{"formula": "AlInV2O8", "sg": "C2/m", "xc": "HSE06", "computed energy band gap [eV]": 4.68}